With SevenNet-l3i5 (machine-learned potential), we obtain for the (100) surface of Y5AuSe4 [I4/m] (9.0 Å film) a surface energy of 0.61 J/m2.